Simulation summary

| Compound | Symmetry | Case | Functional | Remark | Result |
|---|---|---|---|---|---|
| TaSn | I4/mmm | - | SG4 | - | electronic density of states near the Fermi level (within about 0.2 eV) 0.767 states/eV per atom; mean carrier speed at the Fermi energy 4.001 10⁵ m/s |
| Y₂ZnFe₃ | R3̄m | - | HSE06 | doubtful | min. optical phonon freq. at Γ (imag. as negative) 104.7 1/cm |
| Cs₂ZrCl₆ | P3̄m1 | +1% uniaxial strain along [1-100] | HSE12+SOC | without LO-TO splitting | highest Γ-point phonon frequency 323 1/cm |
| Pb2SnSSe2 | P-3m1 | - | BEEF-vdW | doubtful | hole effective mass (harmonic mean over directions) 0.128 mₑ |
| Ti₃Cu₂ | I4/mmm | - | HSE06 | - | min. optical phonon freq. at Γ (imag. as negative) 154.8 1/cm |
| In2SnSb | R3m | - | PBEsol | - | Debye characteristic temperature from elastic data 135.5 K |
| YPd6Ga | P4/mmm | - | AM05 | - | V/N 15.5 A^3/atom |
| MgCdS2 | P-4m2 | - | HSE06 | - | calculated direct gap Eg,dir 3.178 eV |